Within r2SCAN, Cs$_2$CaH$_2$F$_2$ (I4/mmm) is found to have a 5p-projected electron count per Cs site in the occupied bands of 6.0, an occupied Cs 5p band centre relative to the VBM of -7.90 eV, a 1s-projected electron count per H site in the occupied bands of 1.6, an occupied H 1s band centre relative to the VBM of -0.58 eV, a 2p-projected electron count per F site in the occupied bands of 5.8 and an occupied F 2p band centre relative to the VBM of -4.18 eV.

Within r2SCAN+U, Cu$_6$CoO$_8$ (Fm$\bar{3}$m) is found to have a wavelength of the reflectance dip of 640 nm and a reflectance at the dip minimum of 15 %.

Ti4MnFe (P4/mmm) was studied in r2SCAN, where its interband ε$_2$ at 0.5 eV equals 35, its interband ε$_2$ at 0.75 eV equals 41, its interband ε$_2$ at 1 eV equals 31, its interband ε$_2$ at 1.25 eV equals 33, its interband ε$_2$ at 1.5 eV equals 31 and its interband ε$_2$ at 2 eV equals 26.

Within r2SCAN, Pd$_7$AgSe$_2$ (I4/mmm) is found to have an ω$_p$ of 3.81 eV, a root-mean-square Fermi velocity of 3.69 ×10⁵ m/s, a bulk resistivity × electron mean free path of 15.3 ×10⁻¹⁶ Ω m², a minimum plasma frequency of 3.39 eV, a largest intraband plasma frequency of 4.53 eV and a product of bulk resistivity and mean free path (ρ$_{0λ}$) along the optimal axis of 13.3 ×10⁻¹⁶ Ω m².

Within r2SCAN, Cu$_4$Zn$_5$Al (C2/m) is found to have a Cu 3d contribution to N(E$_F$) in states per eV per Cu atom of 0.073, a Zn 3d contribution to N(E$_F$) in states per eV per Zn atom of 0.006 and an Al 3p contribution to N(E$_F$) in states per eV per Al atom of 0.49.

Within HSE06, Na$_2$FeGeF$_6$ (P1) is found to have a theoretical E$_{gap}$ of 3.88 eV.

LiFePt6 (Fm-3m) was studied in r2SCAN, where its μ_Fe equals 3.52 μB and its μ_Pt equals 0.18 μB.

Within r2SCAN, Hf5Ga6 (Cmmm) is found to have a V/N of 18.2 Å^3/atom.